Ru$_2$NbIn [Fm-3m, #225] / r2SCAN / ΔH$_f$ -0.37 eV per atom
LaNi$_4$Al [P-6m2, #187] / r2SCAN / ΔH$_f$ -0.37 eV per atom [experimental value: LaNi4Al (P6/mmm): formation enthalpy -246.8 kJ/mol (298 K)]